Calculated properties

wurtzite AlN in P63mc, vanadium (V, which isn't a vacancy) on Al's site, net spin 0 μB at charge +2 and 1 μB at charge +1
functional: HSE
generalized coordinate change ΔQ, charge states +2/+1: 0.86 amu^½ Å
largest atomic displacement between the +2 and +1 charge states: 0.08 Å

zircon (ZrSiO₄), Si monovacancy (V_Si), net spin 1 μB at charge -1 and 0 μB at charge -2, in a metastable form at charge -1
functional: HSE
remark: one charge is never the lowest (negative U)
generalized coordinate change ΔQ, charge states -1/-2: 4.19 amu^½ Å
largest atomic displacement between the -1 and -2 charge states: 0.36 Å

bixbyite indium oxide in Ia3̄, N substitutional on O (N_O), net spin 0 μB at charge +5 and 1 μB at charge +4
functional: HISS
remark: it has rearranged away from the named sites; an unsure charge correction; the same atoms are lower as another defect
generalized coordinate change ΔQ, charge states +5/+4: 3.55 amu^½ Å
largest atomic displacement between the +5 and +4 charge states: 0.20 Å

cubic Y2O3 in #206, Y-site Mn, on Y bonded to 6 O at 2.28 Å on average, magnetization 3 μB per cell at charge +1 and 4 μB per cell at charge 0
functional: r²SCAN
generalized coordinate change ΔQ, charge states +1/0: 2.93 amu^½ Å
largest atomic displacement between the +1 and 0 charge states: 0.39 Å

4H-SiC in P63mc, As on Si's site next to P on C's site, on the hexagonal site of C and the quasi-cubic site of Si, net spin 1 μB at charge +1 and 0 μB at charge 0
functional: DD-r²SCAN
remark: one charge is never the lowest (negative U); the same atoms are lower as another defect
generalized coordinate change ΔQ, charge states +1/0: 2.18 amu^½ Å
largest atomic displacement between the +1 and 0 charge states: 0.24 Å

an N vacancy near the interface of amorphous Al2O3 on amorphous Si3N4, 5.2 Å into the amorphous Si3N4 from interface 2, at a site bonded to 3 Si
functional: HSE
remark: one site in one model; the defect moves or rebonds away from this site; its rebonding leaves an atom further out short of a bond; not converged with the cell's size; this method missed its lab check; includes rebonding
offset ΔQ of the potential energy minima in the configuration coordinate diagram, +3/-1: 15.9 amu^½ Å

monoclinic hafnium oxide in P2₁/c, C substitutional on O paired with a Sn substitutional on Hf (C_O–Sn_Hf), on the O site with 4 Hf neighbours at a mean 2.20 Å, net spin 1 μB at charge -1 and 0 μB at charge -2
functional: r²SCAN
remark: one charge is never the lowest (negative U)
generalized coordinate change ΔQ, charge states -1/-2: 2.38 amu^½ Å
largest atomic displacement between the -1 and -2 charge states: 0.10 Å

cubic boron arsenide, Sc substitutional on B (Sc_B), net spin 1 μB at charge +1 and 0 μB at charge 0
functional: r²SCAN
remark: it has rearranged away from the named sites; one charge would lose its carrier to a band
generalized coordinate change ΔQ, charge states +1/0: 4.58 amu^½ Å
largest atomic displacement between the +1 and 0 charge states: 0.52 Å